Simulation summary

compound, symmetry, method, DOS within ~0.4 eV of EF [states/eV per atom]
CuAgBa2, "R3m, #160", LDA, 0.633
SnNb6S8, "P-3, #147", GFN1-xTB (tight binding), 0.950